Al₂Lu [Fd-3m], Cl_Lu / DFT (PBEsol) (remark: not checked against measurements) / ΔEf relative to the most stable Cl site (Al-rich limit set by E_f = 0 for a native defect): 0.00 eV / ΔEf relative to the most stable Cl site (Lu-rich limit set by E_f = 0 for a native defect): 1.56 eV / ΔEf relative to the most stable Cl site (midpoint chemical potentials): 0.03 eV
formation of TiCl₃ and CH₃Cl from TiCl₄ and CH₃ via gas-phase abstraction / r2SCAN-D4//ωB97X-D3(BJ) (remark: the same calculation in ωB97M-V missed its lab check on activation energies; the saddle lies below the separated products) / enthalpy of activation at 298 K (doublet pathway, from separated reactants): 26.9 kJ mol⁻¹